Calculated properties

According to PET-MAD-S 1.6+D3(BJ) (machine-learned potential), bromine replacing selenium (next to 6 Bi) in Bi5SbSe2Te7 (P1, triclinic) (1 in 4) has a substitution energy E_sub of -0.37 eV. At the r2SCAN level, lead replacing nickel in ZrNi2Si2 (I4/mmm, tetragonal) (1 in 10) shows a lattice parameter a of 3.788 Å, a c-axis lattice parameter of 9.897 Å, a doped-site bond distance d_avg, averaged over the 4 nearest neighbours of 2.570 Å and a volumetric strain based on volume per atom of 4.749 %.